| Formula | Case | Functional | Remark | Result |
|---|---|---|---|---|
| bare (110) face of tungsten | methoxo(methyl)bis(methylcyclopentadienyl)hafnium adsorbed on a full inhibitor layer of butanethiol (bound by BuSH → C4H9* + S* + ½ H2; 2.7 per nm²), less one molecule per cell,, simulation cell cross-section 1.48 nm² | transition-state theory on rev-vdW-DF2//r2SCAN+rVV10 | not checked against measurements; with estimated vibrations | Arrhenius activation energy of molecular desorption (250 °C) 0.85 eV; log10 of the rate constant of molecular desorption in s⁻¹ (150 °C) 8.6; log10 of the rate constant of molecular desorption in s⁻¹ (250 °C) 10.6; log10 of the rate constant of molecular desorption in s⁻¹ (350 °C) 11.9 |
| pristine (100) surface of TiN | tricarbonyl(2,3-dimethylbutadiene)ruthenium adsorbed on a full inhibitor layer of 3-hexyne (bound by hexyne → C6H9* + ½ H2; 2.8 per nm²), less one molecule per cell,, simulation cell cross-section 1.78 nm² | transition-state theory on r2SCAN+rVV10 | not checked against measurements; its electronic state is in doubt; the adsorbed precursor has a lower state, perhaps behind a barrier; with estimated vibrations | Arrhenius activation energy of molecular desorption (250 °C) 0.95 eV; log10 of the prefactor of molecular desorption in s⁻¹ (250 °C) 20.4; log10 of the rate constant of molecular desorption in s⁻¹ (150 °C) 9.1; log10 of the rate constant of molecular desorption in s⁻¹ (250 °C) 11.2; log10 of the rate constant of molecular desorption in s⁻¹ (350 °C) 12.7 |
| amorphous SiO2 surface with an OH density of 4.1 nm⁻² | tricarbonyl(trimethylenemethane)ruthenium adsorbed on a full inhibitor layer of 1,3-dimethylimidazol-2-ylidene (bound by IMe + H* → C5H9N2*; 0.7 per nm²), simulation cell cross-section 1.45 nm² | transition-state theory on ωB97M-V//r2SCAN+rVV10 | not checked against measurements; one patch of a glass that a learned potential made; the slab has a lower form; with estimated vibrations | Arrhenius activation energy of molecular desorption (250 °C) 0.63 eV; log10 of the rate constant of molecular desorption in s⁻¹ (150 °C) 10.0; log10 of the rate constant of molecular desorption in s⁻¹ (250 °C) 11.4; log10 of the rate constant of molecular desorption in s⁻¹ (350 °C) 12.4 |
| amorphous Si3N4 with surface densities of 4.3 NH2 and 4.3 NH per nm² | aniline adsorbed, simulation cell cross-section 1.16 nm² | transition-state theory on r2SCAN+rVV10 | not checked against measurements; one patch of a glass that a learned potential made; the reference surface relaxed to a lower form; the slab has a lower form | Arrhenius activation energy of molecular desorption (250 °C) 0.78 eV; log10 of the prefactor of molecular desorption in s⁻¹ (250 °C) 17.1; log10 of the rate constant of molecular desorption in s⁻¹ (150 °C) 7.8; log10 of the rate constant of molecular desorption in s⁻¹ (250 °C) 9.6; log10 of the rate constant of molecular desorption in s⁻¹ (350 °C) 10.8; log10 of the rate constant of molecular desorption in s⁻¹ (450 °C) 11.7 |
| amorphous Al2O3 surface with an OH density of 7.2 nm⁻² | H2O adsorbed on a full inhibitor layer of butylphosphonic acid (bound by BuPO3H2 + OH* → PC4H10O3* + H2O; 5.4 per nm²), simulation cell cross-section 1.11 nm² | transition-state theory on HSE06-D3(BJ)//r2SCAN+rVV10 | r2SCAN+rVV10 missed its lab check on layers' densities and losses; one patch of a glass that a learned potential made; the reference surface relaxed to a lower form; the slab has a lower form | Arrhenius activation energy of molecular desorption (250 °C) 0.29 eV; log10 of the rate constant of molecular desorption in s⁻¹ (150 °C) 12.3; log10 of the rate constant of molecular desorption in s⁻¹ (250 °C) 13.0 |
| amorphous HfO2 surface with an OH density of 6.7 nm⁻² | 1,2,4-triazole adsorbed, simulation cell cross-section 1.19 nm² | transition-state theory on r2SCAN+rVV10 | not checked against measurements; one patch of a glass that a learned potential made | Arrhenius activation energy of molecular desorption (250 °C) 1.39 eV; log10 of the prefactor of molecular desorption in s⁻¹ (250 °C) 17.3; log10 of the rate constant of molecular desorption in s⁻¹ (150 °C) 0.7; log10 of the rate constant of molecular desorption in s⁻¹ (250 °C) 3.9; log10 of the rate constant of molecular desorption in s⁻¹ (350 °C) 6.1; log10 of the rate constant of molecular desorption in s⁻¹ (450 °C) 7.6 |
| Mo native oxide, modeled as a-MoO3 with 4.1 OH/nm² | (cyclopentadienyl)trimethoxohafnium adsorbed, simulation cell cross-section 1.46 nm² | transition-state theory on r2SCAN+rVV10 | not checked against measurements; includes a rearrangement of the surface; one patch of a glass that a learned potential made | Arrhenius activation energy of molecular desorption (250 °C) 1.93 eV; log10 of the prefactor of molecular desorption in s⁻¹ (250 °C) 22.5; log10 of the rate constant of molecular desorption in s⁻¹ (150 °C) -0.5; log10 of the rate constant of molecular desorption in s⁻¹ (250 °C) 3.9; log10 of the rate constant of molecular desorption in s⁻¹ (350 °C) 6.9; log10 of the rate constant of molecular desorption in s⁻¹ (450 °C) 9.0 |
| bare (111) face of copper | butanethiol adsorbed, simulation cell cross-section 0.88 nm² | transition-state theory on rev-vdW-DF2//r2SCAN+rVV10 | this method missed its lab check on desorption | Arrhenius activation energy of molecular desorption (250 °C) 0.82 eV; log10 of the rate constant of molecular desorption in s⁻¹ (150 °C) 7.4; log10 of the rate constant of molecular desorption in s⁻¹ (250 °C) 9.3; log10 of the rate constant of molecular desorption in s⁻¹ (350 °C) 10.6; log10 of the rate constant of molecular desorption in s⁻¹ (450 °C) 11.5 |
| native oxide of tungsten, modeled as amorphous WO3 with 4.1 OH per nm² | bis(acetylacetonato)dioxomolybdenum adsorbed, simulation cell cross-section 1.46 nm² | transition-state theory on rev-vdW-DF2//r2SCAN+rVV10 | not checked against measurements; one patch of a glass that a learned potential made | Arrhenius activation energy of molecular desorption (250 °C) 1.23 eV; log10 of the rate constant of molecular desorption in s⁻¹ (150 °C) 5.0; log10 of the rate constant of molecular desorption in s⁻¹ (250 °C) 7.8; log10 of the rate constant of molecular desorption in s⁻¹ (350 °C) 9.7; log10 of the rate constant of molecular desorption in s⁻¹ (450 °C) 11.0 |
| bare (0001) face of ruthenium | (ethylcyclopentadienyl)(pyrrolyl)ruthenium adsorbed on a full inhibitor layer of acetylacetone (enol) (bound by Hacac → C5H7O2* + ½ H2; 2.5 per nm²), less one molecule per cell,, simulation cell cross-section 1.57 nm² | transition-state theory on r2SCAN+rVV10 | not checked against measurements; with estimated vibrations | Arrhenius activation energy of molecular desorption (250 °C) 1.43 eV; log10 of the prefactor of molecular desorption in s⁻¹ (250 °C) 18.1; log10 of the rate constant of molecular desorption in s⁻¹ (150 °C) 1.1; log10 of the rate constant of molecular desorption in s⁻¹ (250 °C) 4.3; log10 of the rate constant of molecular desorption in s⁻¹ (350 °C) 6.5 |
| bare (110) face of molybdenum | bis(acetylacetonato)dioxomolybdenum adsorbed on a full inhibitor layer of acetylacetone (enol) (bound by Hacac → C5H7O2* + ½ H2; 3.3 per nm²), simulation cell cross-section 1.54 nm² | transition-state theory on rev-vdW-DF2//r2SCAN+rVV10 | not checked against measurements; with estimated vibrations | Arrhenius activation energy of molecular desorption (250 °C) 0.65 eV; log10 of the rate constant of molecular desorption in s⁻¹ (150 °C) 10.7; log10 of the rate constant of molecular desorption in s⁻¹ (250 °C) 12.3 |
| pristine (100) surface of TiC | (dimethylamino)trimethylsilane adsorbed, simulation cell cross-section 1.21 nm² | transition-state theory on r2SCAN+rVV10 | not checked against measurements | Arrhenius activation energy of molecular desorption (250 °C) 0.99 eV; log10 of the prefactor of molecular desorption in s⁻¹ (250 °C) 19.1; log10 of the rate constant of molecular desorption in s⁻¹ (150 °C) 7.3; log10 of the rate constant of molecular desorption in s⁻¹ (250 °C) 9.6; log10 of the rate constant of molecular desorption in s⁻¹ (350 °C) 11.1; log10 of the rate constant of molecular desorption in s⁻¹ (450 °C) 12.2 |